DFT results

[r²SCAN] HfSn2 in P6222: vibrational contribution to the free energy at 50 K = 21 meV/atom, vibrational contribution to the free energy at 100 K = 15 meV/atom, vibrational contribution to the free energy at 200 K = -11 meV/atom, vibrational contribution to the free energy at 298 K = -48 meV/atom, vibrational contribution to the free energy at 600 K = -206 meV/atom, vibrational contribution to the free energy at 1000 K = -476 meV/atom
[r²SCAN] Sb2TeSe2 in #160, Sb(3d) photoemission peak, reference: antimony, in space group 166: electron binding energy with the valence band edge E_v taken as zero = 528.69 eV, chemical shift of the core level = 0.49 eV, initial-state contribution to the core-level shift = 0.13 eV, core-hole screening contribution to the binding energy shift = 0.35 eV
[r²SCAN] orthorhombic-I HfO2 in Pbca: Hf phonon band center = 166 cm-1, O phonon band center = 470 cm-1
[r²SCAN] K2BaTa2O7 in I4/mmm, at 300 K: lattice contribution to the thermal conductivity = 5.9 W/mK, k_L (no isotope scattering) = 6.0 W/mK, κ_L at 100 nm grain size = 4.5 W/mK, lattice thermal diffusivity = 2.6 mm²/s, volumetric heat capacity at constant volume = 2.30 MJ/(m³ K), C_v-weighted anharmonic phonon linewidth as % of frequency = 2.0
[PBEsol on HSE06 bands + spin-orbit coupling] rock-salt SrO in Fm-3m, holes (remark: The power factor isn't converged with the carriers' mesh of wavevectors): multivalley density of states effective mass (300 K) = 3.1 m_e, effective DOS at 300 K = 14 ×10¹⁹ per cm³, modelled thermopower at 300 K for a carrier density of 1 × 10¹⁸ cm⁻³ = 620 μV/K, modeled maximum power factor at 300 K = 7.4 μW/(cm K²), high-frequency dielectric constant ε_∞ = 3.40, static dielectric constant ε_0 = 20.9
[r²SCAN + spin-orbit coupling] Bi3AsS6 in #36 (remark: The undoped crystal's own electrons and holes change the coefficient by 10 μV/K or more up to 10¹⁸ per cm³ at 900 K, and the second set's often at heavier doping and lower temperature too. Those values hang on the gap, and on giving electrons and holes the same relaxation time. r2SCAN usually makes a gap too narrow. HSE06 gives these bands a gap of 1.38 eV): thermopower S (undoped, T = 600 K) = 21 μV/K, thermopower S (undoped, T = 900 K) = 34 μV/K
[HSE06 + spin-orbit coupling] TaCoTe2 in #156: thermopower S (undoped, T = 600 K) = 98 μV/K, thermopower S (undoped, T = 900 K) = 93 μV/K
[r²SCAN + spin-orbit coupling] VCuK2S4 in #70, holes (remark: The undoped crystal's own electrons and holes change the coefficient by 10 μV/K or more up to 10¹⁸ per cm³ at 900 K, and the second set's often at heavier doping and lower temperature too. Those values hang on the gap, and on giving electrons and holes the same relaxation time. r2SCAN usually makes a gap too narrow. HSE06 gives these bands a gap of 2.29 eV): S (600 K, doping 1e+18 cm⁻³) = 752 μV/K, S (600 K, doping 1e+19 cm⁻³) = 554 μV/K, S (600 K, doping 1e+20 cm⁻³) = 357 μV/K, S (600 K, doping 1e+21 cm⁻³) = 168 μV/K